First-principles data

An O atom (neighbours Ga at 1.92 Å (which has 4 O), Ga at 1.94 Å (4 O), Zn at 1.99 Å (5 O), In at 2.28 Å (6 O); 2.47 Å from the defect) at an O vacancy (charge +2; the missing O was bonded to 2 In and 1 Ga; nearest metals Ga at 2.4 Å, In at 2.5 Å, In at 2.5 Å, Ga at 3.0 Å and Zn at 3.1 Å) in amorphous-phase InGaZnO₄ (1 eV line broadening, absolute energy scale set by the measured peak of ZnO) was studied in r2SCAN with a full core hole (remark: not checked against measurements; a learned potential made the glass), where its O K-edge σ_abs at peak 1 of 3 equals 1.59 Mb, its σ_peak (O K-edge, 2nd of 3 peaks) equals 0.66 Mb and its O K-edge NEXAFS cross section at the 3rd of 3 maxima equals 0.44 Mb.